Calculated properties

Ba2MoF8 (C2/m) by r2SCAN+U => formation energy -3.56 eV per atom